DFT results

1. β-Si3N4(0001) (6.0 OH/nm², 6.0 NH/nm²), N atom (in C12H33N4Zr; bonded to 2 C and Zr; one of 3 alike) of reacted Zr(NEtMe)4 (turned into C12H33N4Zr (with H from the slab, on O)), coverage 0.67 per nm²: HSE06 ΔSCF on r2SCAN+rVV10 geometries (remark: its lab check passed, but had no case like this; the surface is metastable, as it has a lower form; other products may be lower) N 1s core-level binding energy (CLBE, from the surface's pre-adsorption vacuum level, aligned to one measured peak) 402.74 eV, N 1s chemical shift referenced to the substrate's own N 1s line -0.17 eV
2. α-cristobalite SiO2(101) with 4.9 Q³ silanols/nm², N atom (in CH5GaN; bonded to 2 H and Ga; accepting an H bond from O) of the adsorbed product of the step O-GaMe2* + NH3 → O-GaMe(NH2)* + CH4 (earlier: GaMe3 binds at O-H and loses Me as CH4), coverage 0.61 per nm²: HSE06 ΔSCF on r2SCAN+rVV10 geometries (remark: its lab check passed, but had no case like this; the product may have lower forms) N 1s core-level binding energy (CLBE, from the surface's pre-adsorption vacuum level, aligned to one measured peak) 404.49 eV